{"formula": "Cu2CdSnTe2S2", "sg": "Fmm2", "xc": "WC", "remark": "doubtful: it includes the strain energy of another functional's geometry", "mixing enthalpy with respect to I-42m Cu2CdSnTe4 and I-42m Cu2CdSnS4 [meV per atom]": 42.97}
{"formula": "Cu2CdSnTeS3", "sg": "Cm", "xc": "WC", "remark": "doubtful: it includes the strain energy of another functional's geometry", "mixing enthalpy with respect to I-42m Cu2CdSnTe4 and I-42m Cu2CdSnS4 [meV per atom]": 24.10}